DFT results

Crystal & Space group & Method & Result \\
\hline
CoMnSe$_{3}$ & #9 & DFT (r2SCAN) & volume 24.2 Å³ per atom \\
HfZrO2S2 & P4mm & hybrid DFT (HSE06) & computed band gap 1.77 eV \\